Computed values

Q: What does HSE06 give for a Ge dangling bond (backed by two Ge and one Si) with added F near the interface of SiO2 on relaxed Si0.25Ge0.75(001) (at a depth of 0.5 Å in the Si0.25Ge0.75 from interface 2) (remark: one site in one model; the site was built around H, so may be tight; a lower structure may be missing; not checked against measurements)?
A: The E_b (>0 bound) vs. interstitial F at 8.6 Å in Si0.25Ge0.75, E_F = E_VBM(Si0.25Ge0.75) is 2.31 eV, the binding energy (positive if bound) relative to interstitial F 8.6 Å into the Si0.25Ge0.75, Fermi level at mid-gap of Si0.25Ge0.75 is 1.72 eV and the energy gained by moving F from an interstitial site 8.6 Å into Si0.25Ge0.75 to the bound site, E_F at the conduction-band edge of Si0.25Ge0.75 is 0.89 eV.